{"formula": "HfSnO4", "sg": "#18", "xc": "a calculation of effective masses (r2SCAN on HSE06's structure, without spin-orbit coupling)", "hole mass in the lightest direction [mₑ]": 3.23, "hole mass in the heaviest direction [mₑ]": 9.01, "holes' distance to the next band at their edge [eV]": 0.12, "electrons' least distance to the next band, among the states near their edge [eV]": 1.49, "holes' least distance to the next band, among the states near their edge [eV]": 0.00}
{"formula": "Al2GeSiS2", "sg": "#11", "xc": "a calculation of effective masses (r2SCAN on HSE06's structure, without spin-orbit coupling)", "hole mass in the lightest direction [mₑ]": 0.16, "holes' distance to the next band at their edge [eV]": 0.07, "electrons' least distance to the next band, among the states near their edge [eV]": 0.00, "holes' least distance to the next band, among the states near their edge [eV]": 0.04, "distance from the electrons' edge to the other spin's [eV]": 0.00, "distance from the holes' edge to the other spin's [eV]": 0.00}